Calculated properties

Within non-spin-polarized r2SCAN+rVV10//rev-vdW-DF2, the surface reaction CH3C(O)2CHC(CH3)O(ads) → acac(ads) + O(ads) on Mo(111) (acac: acetylacetonate) (remark: the same calculation in rev-vdW-DF2 missed its lab check; these minima needn't be the lowest) is found to have an ETS − E_min, with min the local minimum just before the transition state of 0.209 eV and a barrier of the reverse reaction from the nearest minimum on the product side of the transition state of 0.186 eV.

Within non-spin-polarized r2SCAN+rVV10//rev-vdW-DF2, the reaction CHNH* → CH* + NH* on NiAl(110) (remark: the same calculation in rev-vdW-DF2 missed its lab check; these minima needn't be the lowest) is found to have an ETS − E_min, with min the local minimum just before the transition state of 0.915 eV and a barrier of the reverse reaction from the nearest minimum on the product side of the transition state of 0.777 eV.

Within non-spin-polarized r2SCAN+rVV10//rev-vdW-DF2 in VASP, the reaction SiF2CH3* → SiFCH3* + F* on NbSi2(10-12) (remark: the same calculation in rev-vdW-DF2 missed its lab check; these minima needn't be the lowest) is found to have an ETS − E_min, with min the local minimum just before the transition state of 0.083 eV and a barrier of the reverse reaction from the nearest minimum on the product side of the transition state of 0.075 eV.

Within non-spin-polarized r2SCAN+rVV10//rev-vdW-DF2 in VASP, the reaction MoO(NH)(OH)* → Mo(NH)(OH)* + O* on β-Mo2N(001) (remark: the same calculation in rev-vdW-DF2 missed its lab check; these minima needn't be the lowest) is found to have an ETS − E_min, with min the local minimum just before the transition state of 0.744 eV and a barrier of the reverse reaction from the nearest minimum on the product side of the transition state of 0.300 eV.

Within non-spin-polarized r2SCAN+rVV10//rev-vdW-DF2, the reaction N(CH3)2* → CH3NCH2* + H* on C54-TiSi2(111) (remark: the same calculation in rev-vdW-DF2 missed its lab check; these minima needn't be the lowest) is found to have an ETS − E_min, with min the local minimum just before the transition state of 1.286 eV and a barrier of the reverse reaction from the nearest minimum on the product side of the transition state of 0.745 eV.

Within non-spin-polarized r2SCAN+rVV10//rev-vdW-DF2, the dissociation step *NH2NH → *NH2 + *NH on the (10-11) facet of Ru (remark: the same calculation in rev-vdW-DF2 missed its lab check; these minima needn't be the lowest) is found to have an ETS − E_min, with min the local minimum just before the transition state of 0.606 eV and a barrier of the reverse reaction from the nearest minimum on the product side of the transition state of 2.250 eV.

the reaction CH3CH* → CH3C* + H* on HfSi(210) was studied in non-spin-polarized r2SCAN+rVV10//rev-vdW-DF2 in VASP (remark: the same calculation in rev-vdW-DF2 missed its lab check; these minima needn't be the lowest), where its ETS − E_min, with min the local minimum just before the transition state equals 1.157 eV and its barrier of the reverse reaction from the nearest minimum on the product side of the transition state equals 0.787 eV.

Within non-spin-polarized r2SCAN+rVV10//rev-vdW-DF2 in VASP, the reaction Me-amd* → CH3NC(CH2)NCH3* + H* on IrSi(011) (Me-amd: N,N'-dimethylacetamidinate) (remark: the same calculation in rev-vdW-DF2 missed its lab check; these minima needn't be the lowest) is found to have an ETS − E_min, with min the local minimum just before the transition state of 0.541 eV and a barrier of the reverse reaction from the nearest minimum on the product side of the transition state of 0.528 eV.

the reaction HN(CH3)2* → N(CH3)2* + H* on hexagonal MoSi2(10-11) was studied in non-spin-polarized r2SCAN+rVV10//rev-vdW-DF2 in VASP (remark: the same calculation in rev-vdW-DF2 missed its lab check; these minima needn't be the lowest), where its ETS − E_min, with min the local minimum just before the transition state equals 0.488 eV and its barrier of the reverse reaction from the nearest minimum on the product side of the transition state equals 0.720 eV.

the reaction SiN(C(CH3)(NCH3))(CH3)* → Me-amd* + Si* on NiSi(111) (Me-amd: N,N'-dimethylacetamidinate) was studied in non-spin-polarized r2SCAN+rVV10//rev-vdW-DF2 (remark: the same calculation in rev-vdW-DF2 missed its lab check; these minima needn't be the lowest), where its ETS − E_min, with min the local minimum just before the transition state equals 0.384 eV and its barrier of the reverse reaction from the nearest minimum on the product side of the transition state equals 0.492 eV.

Within non-spin-polarized r2SCAN+rVV10//rev-vdW-DF2, the reaction SiH2CH3* → CH3* + SiH2* on TiSi(210) (remark: the same calculation in rev-vdW-DF2 missed its lab check; these minima needn't be the lowest) is found to have an ETS − E_min, with min the local minimum just before the transition state of 1.023 eV and a barrier of the reverse reaction from the nearest minimum on the product side of the transition state of 0.317 eV.

Within non-spin-polarized r2SCAN+rVV10//rev-vdW-DF2, the reaction CHCHCHCCHO* + O* → CCHCHCCHO* + OH* on Ir(111) (remark: the same calculation in rev-vdW-DF2 missed its lab check; these minima needn't be the lowest) is found to have an ETS − E_min, with min the local minimum just before the transition state of 1.272 eV and a barrier of the reverse reaction from the nearest minimum on the product side of the transition state of 1.033 eV.

the reaction HCl* → Cl* + H* on MnP-type RhSi(011) was studied in non-spin-polarized r2SCAN+rVV10//rev-vdW-DF2 (remark: the same calculation in rev-vdW-DF2 missed its lab check; these minima needn't be the lowest), where its ETS − E_min, with min the local minimum just before the transition state equals 0.110 eV and its barrier of the reverse reaction from the nearest minimum on the product side of the transition state equals 1.552 eV.

the reaction SiHI* → SiI* + H* on CsCl-type RuSi(110) was studied in non-spin-polarized r2SCAN+rVV10//rev-vdW-DF2 in VASP (remark: the same calculation in rev-vdW-DF2 missed its lab check; these minima needn't be the lowest), where its ETS − E_min, with min the local minimum just before the transition state equals 0.316 eV and its barrier of the reverse reaction from the nearest minimum on the product side of the transition state equals 0.296 eV.

Within non-spin-polarized r2SCAN+rVV10//rev-vdW-DF2 in VASP, the reaction cyclo[C(CH2CH3)CH2CH2CHCH]* → EtCpH* + H* on IrAl(110) (EtCpH: 1-ethylcyclopentadiene) (remark: the same calculation in rev-vdW-DF2 missed its lab check; these minima needn't be the lowest) is found to have an ETS − E_min, with min the local minimum just before the transition state of 0.429 eV and a barrier of the reverse reaction from the nearest minimum on the product side of the transition state of 0.051 eV.

Within non-spin-polarized r2SCAN+rVV10//rev-vdW-DF2 in VASP, the reaction CH3C(CH2)CH3* → CH3C(CH2)CH2* + H* on Al3Ta(110) (remark: the same calculation in rev-vdW-DF2 missed its lab check; these minima needn't be the lowest) is found to have an ETS − E_min, with min the local minimum just before the transition state of 0.970 eV and a barrier of the reverse reaction from the nearest minimum on the product side of the transition state of 1.274 eV.

the reaction AlH2* → AlH* + H* on RuAl(100) was studied in non-spin-polarized r2SCAN+rVV10//rev-vdW-DF2 (remark: the same calculation in rev-vdW-DF2 missed its lab check; these minima needn't be the lowest), where its ETS − E_min, with min the local minimum just before the transition state equals 1.074 eV and its barrier of the reverse reaction from the nearest minimum on the product side of the transition state equals 0.260 eV.

Within non-spin-polarized r2SCAN+rVV10//rev-vdW-DF2 in VASP, CNH2* dissociation to CNH* + H* at the (111) surface of rhodium (remark: the same calculation in rev-vdW-DF2 missed its lab check; these minima needn't be the lowest) is found to have an ETS − E_min, with min the local minimum just before the transition state of 1.386 eV and a barrier of the reverse reaction from the nearest minimum on the product side of the transition state of 1.003 eV.

Within non-spin-polarized r2SCAN+rVV10//rev-vdW-DF2 in VASP, the reaction CH3CH2CHC* → CH3CHCHC* + H* on θ-CuAl2(001) (remark: the same calculation in rev-vdW-DF2 missed its lab check; these minima needn't be the lowest) is found to have an ETS − E_min, with min the local minimum just before the transition state of 0.974 eV and a barrier of the reverse reaction from the nearest minimum on the product side of the transition state of 0.437 eV.

Within non-spin-polarized r2SCAN+rVV10//rev-vdW-DF2, the reaction Ta(HF)NF* → TaNF* + HF* on ε-TaN(10-11) (remark: the same calculation in rev-vdW-DF2 missed its lab check; these minima needn't be the lowest) is found to have an ETS − E_min, with min the local minimum just before the transition state of 0.154 eV and a barrier of the reverse reaction from the nearest minimum on the product side of the transition state of 0.355 eV.

Within non-spin-polarized r2SCAN+rVV10//rev-vdW-DF2, the reaction Rh(CH3CH(CH2)CH3)Cl2* → RhCl2* + CH3CH(CH2)CH3* on RhAl(110) (remark: the same calculation in rev-vdW-DF2 missed its lab check; these minima needn't be the lowest) is found to have an ETS − E_min, with min the local minimum just before the transition state of 0.814 eV and a barrier of the reverse reaction from the nearest minimum on the product side of the transition state of 1.042 eV.

Within non-spin-polarized r2SCAN+rVV10//rev-vdW-DF2 in VASP, the reaction CH3CH* → CH2CH* + H* on δ-Ni2Si(100) (remark: the same calculation in rev-vdW-DF2 missed its lab check; these minima needn't be the lowest) is found to have an ETS − E_min, with min the local minimum just before the transition state of 0.239 eV and a barrier of the reverse reaction from the nearest minimum on the product side of the transition state of 0.465 eV.

Within non-spin-polarized r2SCAN+rVV10//rev-vdW-DF2, the reaction CH3NH2* → CH3NH* + H* on γ-TiAl(110) (remark: the same calculation in rev-vdW-DF2 missed its lab check; these minima needn't be the lowest) is found to have an ETS − E_min, with min the local minimum just before the transition state of 1.059 eV and a barrier of the reverse reaction from the nearest minimum on the product side of the transition state of 0.935 eV.

the reaction SiHI* → SiI* + H* on tetragonal WSi2(112) was studied in non-spin-polarized r2SCAN+rVV10//rev-vdW-DF2 in VASP (remark: the same calculation in rev-vdW-DF2 missed its lab check; these minima needn't be the lowest), where its ETS − E_min, with min the local minimum just before the transition state equals 0.065 eV and its barrier of the reverse reaction from the nearest minimum on the product side of the transition state equals 0.115 eV.

the reaction Pt(acac)* + H* → Pt* + Hacac* on PtSi(011) (Hacac: acetylacetone (enol), acac: acetylacetonate) was studied in non-spin-polarized r2SCAN+rVV10//rev-vdW-DF2 in VASP (remark: the same calculation in rev-vdW-DF2 missed its lab check; these minima needn't be the lowest), where its ETS − E_min, with min the local minimum just before the transition state equals 1.493 eV and its barrier of the reverse reaction from the nearest minimum on the product side of the transition state equals 0.276 eV.

the reaction Al(CH3CH(CH2)CH3)Cl* → Al(CH3CH(CH2)CH3)* + Cl* on Al3Sc(111) was studied in non-spin-polarized r2SCAN+rVV10//rev-vdW-DF2 in VASP (remark: the same calculation in rev-vdW-DF2 missed its lab check; these minima needn't be the lowest), where its ETS − E_min, with min the local minimum just before the transition state equals 0.171 eV and its barrier of the reverse reaction from the nearest minimum on the product side of the transition state equals 0.028 eV.

CH2C* dissociation to CHC* + H* at the (110) surface of tungsten was studied in non-spin-polarized r2SCAN+rVV10//rev-vdW-DF2 in VASP (remark: the same calculation in rev-vdW-DF2 missed its lab check; these minima needn't be the lowest), where its ETS − E_min, with min the local minimum just before the transition state equals 0.107 eV and its barrier of the reverse reaction from the nearest minimum on the product side of the transition state equals 1.374 eV.

Within non-spin-polarized r2SCAN+rVV10//rev-vdW-DF2 in VASP, the reaction C2* → 2 C* on CoSi2(111) (remark: the same calculation in rev-vdW-DF2 missed its lab check; these minima needn't be the lowest) is found to have an ETS − E_min, with min the local minimum just before the transition state of 1.923 eV and a barrier of the reverse reaction from the nearest minimum on the product side of the transition state of -0.007 eV.

Within non-spin-polarized r2SCAN+rVV10//rev-vdW-DF2 in VASP, the reaction MoO2Cl* → MoO2* + Cl* on Mo3Si(110) (remark: the same calculation in rev-vdW-DF2 missed its lab check; these minima needn't be the lowest) is found to have an ETS − E_min, with min the local minimum just before the transition state of 0.437 eV and a barrier of the reverse reaction from the nearest minimum on the product side of the transition state of 0.281 eV.